Crystal  Symmetry  Theory  Remark  ΔE_mix vs. Fm-3m Na2Se and Fm-3m Na2S [meV/atom]
Na8Se3S  Pm-3m  r2SCAN  -  3.240
Na4SeS  P4/mmm  rVV10  doubtful: it includes the strain energy of another functional's geometry  4.597